Formula  Symmetry  Theory  Remark  Result
MnFeCo$_{2}$  #99  SevenNet-0 (machine-learned potential)  -  elastic constant C44 167.3 GPa; Poisson's ratio (Hill average) 0.380; longitudinal speed of sound in a polycrystal 7.550 km/s; transverse speed of sound in a polycrystal 3.325 km/s; elastic Debye temperature 511.7 K
TaNbVN3  P3m1  PET-OMAD-S (machine-learned potential)  -  elastic constant C44 194.5 GPa
MoNbO4  P-421m  CHGNet 0.3.0 (machine-learned potential)  doubtful: it relaxed to a cell whose proportions differ from the given one's by over 8%  elastic constant C44 39.08 GPa; highest zone-centre vibration of the computed cell 688.5 cm⁻¹; Poisson's ratio (Hill average) 0.385
Au2CuSn3  P-3m1  SevenNet-0 (machine-learned potential)  -  elastic constant C44 16.37 GPa; Poisson's ratio (Hill average) 0.422
Na$_{3}$LiSb$_{2}$Nb$_{2}$O$_{12}$  #146  MACE-MPA-0 (machine-learned potential)  -  elastic constant C44 71.68 GPa; highest zone-centre vibration of the computed cell 830.3 cm⁻¹
Mg$_{2}$HfSnO$_{6}$  #146  SevenNet-0 (machine-learned potential)  -  elastic constant C44 82.78 GPa; highest zone-centre vibration of the computed cell 682.1 cm⁻¹; Poisson's ratio (Hill average) 0.283; longitudinal speed of sound in a polycrystal 6.447 km/s; transverse speed of sound in a polycrystal 3.544 km/s; elastic Debye temperature 519.0 K
CdHgSeTe  #156  DFT (PBE)  doubtful  elastic constant C44 10.84 GPa; Poisson's ratio (Hill average) 0.356; longitudinal speed of sound in a polycrystal 2.899 km/s; transverse speed of sound in a polycrystal 1.370 km/s; elastic Debye temperature 142.7 K
ordered Cd$_{0.8}$Zn$_{0.2}$Te  #160  bond-order (force field)  -  elastic constant C44 16.03 GPa; Poisson's ratio (Hill average) 0.313; longitudinal speed of sound in a polycrystal 3.275 km/s; transverse speed of sound in a polycrystal 1.710 km/s; elastic Debye temperature 178.2 K
Mo$_{3}$InTe$_{3}$  #176  DFT (PBE)  doubtful  elastic constant C44 18.29 GPa; Poisson's ratio (Hill average) 0.258; longitudinal speed of sound in a polycrystal 2.881 km/s; transverse speed of sound in a polycrystal 1.646 km/s; elastic Debye temperature 182.8 K
LaSiGeTaO$_{8}$  #119  MACE-MPA-0+D3(BJ) (machine-learned potential)  -  elastic constant C44 78.67 GPa; highest zone-centre vibration of the computed cell 1012 cm⁻¹; energy of mixing from LaSi2TaO8 and LaGe2TaO8 in the I-4m2 structure -11.78 meV/atom; Poisson's ratio (Hill average) 0.321; longitudinal speed of sound in a polycrystal 7.037 km/s; transverse speed of sound in a polycrystal 3.610 km/s
CaYAsS  #123  SevenNet-l3i5 (machine-learned potential)  -  elastic constant C44 29.68 GPa
CoNiTiSnO$_{6}$  #146  rigid-ion Morse (force field)  -  elastic constant C44 51.40 GPa; highest zone-centre vibration of the computed cell 772.5 cm⁻¹; energy of mixing from Ni2TiSnO6 and Co2TiSnO6 in the R3 structure 0.313 meV/atom
ordered In$_{0.8}$Ga$_{0.2}$As  #160  DFT (PBEsol)  -  elastic constant C44 24.24 GPa
yttrium indium oxide  #155  MACE-MPA-0+D3(BJ) (machine-learned potential)  -  elastic constant C44 57.70 GPa; Poisson's ratio (Hill average) 0.334; longitudinal speed of sound in a polycrystal 6.112 km/s; transverse speed of sound in a polycrystal 3.049 km/s; elastic Debye temperature 423.0 K
MgHg4S5  I-4m2  DFT (PBEsol)  -  elastic constant C44 24.14 GPa
InGa2As2Sb  P3m1  DFT (PBE)  -  elastic constant C44 24.64 GPa; Poisson's ratio (Hill average) 0.255; Vickers hardness (empirical estimate) 4.255 GPa; longitudinal speed of sound in a polycrystal 4.051 km/s; transverse speed of sound in a polycrystal 2.323 km/s; elastic Debye temperature 253.4 K
In3P2As  I-4m2  PET-OMAD-S (machine-learned potential)  -  elastic constant C44 39.25 GPa; Poisson's ratio (Hill average) 0.295; Vickers hardness (empirical estimate) 4.399 GPa; longitudinal speed of sound in a polycrystal 4.451 km/s; transverse speed of sound in a polycrystal 2.399 km/s; elastic Debye temperature 268.1 K
MgGeSn2O6  R3  MACE-MPA-0 (machine-learned potential)  -  elastic constant C44 41.59 GPa; Poisson's ratio (Hill average) 0.351; longitudinal speed of sound in a polycrystal 5.674 km/s; transverse speed of sound in a polycrystal 2.721 km/s; elastic Debye temperature 390.9 K
ordered Cd$_{0.2}$Zn$_{0.8}$S  #160  Stillinger-Weber (force field)  -  elastic constant C44 24.88 GPa
MoSi3C4  P3m1  PET-MAD-S 1.6 (machine-learned potential)  -  elastic constant C44 96.76 GPa; Poisson's ratio (Hill average) 0.250; longitudinal speed of sound in a polycrystal 9.318 km/s; transverse speed of sound in a polycrystal 5.381 km/s; elastic Debye temperature 801.0 K
rhombohedral lanthanum gallate  -  DFT (PBE)  -  elastic constant C44 64.86 GPa; Poisson's ratio (Hill average) 0.297; longitudinal speed of sound in a polycrystal 6.112 km/s; transverse speed of sound in a polycrystal 3.282 km/s; elastic Debye temperature 474.1 K
As$_{3}$P  #166  rev-vdW-DF2  -  elastic constant C44 47.05 GPa; energy of mixing from As and P in the R-3m structure 23.02 meV/atom; Poisson's ratio (Hill average) 0.223; longitudinal speed of sound in a polycrystal 4.320 km/s; transverse speed of sound in a polycrystal 2.581 km/s; elastic Debye temperature 308.9 K
Ag$_{2}$PdH$_{4}$  #139  SevenNet-0 (machine-learned potential)  doubtful: it relaxed to a cell whose proportions differ from the given one's by over 8%  elastic constant C44 12.61 GPa; highest zone-centre vibration of the computed cell 1660 cm⁻¹; Poisson's ratio (Hill average) 0.401; longitudinal speed of sound in a polycrystal 3.715 km/s; transverse speed of sound in a polycrystal 1.514 km/s; elastic Debye temperature 230.2 K
ScSi2TaO8  I-4m2  SevenNet-0 (machine-learned potential)  -  elastic constant C44 85.53 GPa